First-principles data

According to PBEsol on HSE06 geometries, the (Si_Al–Zn_Al) defect complex in alpha-Al2O3 (R-3c) (-1 charge state, S = 1/2, symmetry close to C1) (remark: this charge is never the stable one) has a net spin magnetization summed over all Al sites of 0.06 electrons, a net spin magnetization summed over all O sites of 0.48 electrons, a net spin magnetization summed over all Si sites of 0.45 electrons and a net spin magnetization summed over all Zn sites of 0.01 electrons.

At the PBEsol on HSE06 geometries level, Ga on Al's site next to a vacancy of N in wurtzite AlN (P63mc) (charge 0, spin 1/2, about C1 symmetry) shows a net spin magnetization summed over all Al sites of 0.43 electrons, a net spin magnetization summed over all Ga sites of 0.24 electrons and a net spin magnetization summed over all N sites of 0.32 electrons.